- La4O [Pm-3m], -2.4% biaxial strain in the (110) plane: r2SCAN meta-GGA mean density of states in a window of roughly ±0.2 eV centred on EF 1.040 states/eV per atom, E(ε) − E(0) 10.86 meV/atom, mean in-plane stress (negative in compression) -2.535 GPa
- In2Se [Cmcm], on the lattice of In2Te: r2SCAN meta-GGA mean density of states in a window of roughly ±0.2 eV centred on EF 0.289 states/eV per atom
- beta-Sn [I41/amd], -3.6% uniaxial strain along [100]: TPSS mean density of states in a window of roughly ±0.2 eV centred on EF 0.479 states/eV per atom, avg. Fermi velocity vF 12.92 10⁵ m/s, uniaxial stress (tension positive) -0.100 GPa
- LaPt2ZnSi2 [P-3m1]: OFR2 mean density of states in a window of roughly ±0.2 eV centred on EF 0.448 states/eV per atom
- Ca2La4Pb2ON [I4/mmm], on the lattice of Ca2La4Sn2ON: TPSS mean density of states in a window of roughly ±0.2 eV centred on EF 0.664 states/eV per atom
- SnB [R3m]: r2SCAN+SOC mean density of states in a window of roughly ±0.2 eV centred on EF 0.248 states/eV per atom, avg. Fermi velocity vF 10.90 10⁵ m/s
- Sr4ZnIn [P4/mmm]: AM05 mean density of states in a window of roughly ±0.2 eV centred on EF 0.692 states/eV per atom
- TiAg2 [I4/mmm]: DFT (PBEsol) mean density of states in a window of roughly ±0.2 eV centred on EF 0.576 states/eV per atom, avg. Fermi velocity vF 2.492 10⁵ m/s, near-EF spin polarization 17.80 %, highest spin magnetic moment among all atomic sites 0.371 μB, energy difference ΔE with respect to the P4/nmm phase 56.48 meV/atom
- Zr2W3N5 [P-6m2], on the lattice of Ti2W3N5: HSE06 hybrid DFT mean density of states in a window of roughly ±0.2 eV centred on EF 0.176 states/eV per atom
- RhAl7 [P4/mmm]: r2SCAN-L mean density of states in a window of roughly ±0.2 eV centred on EF 0.335 states/eV per atom
- ScIr2AuB2 [Cmmm]: DFT-LDA mean density of states in a window of roughly ±0.2 eV centred on EF 0.413 states/eV per atom
- PtRuAl2 [Fm-3m], on the lattice of PtNiAl2: GAM mean density of states in a window of roughly ±0.2 eV centred on EF 0.305 states/eV per atom, avg. Fermi velocity vF 4.685 10⁵ m/s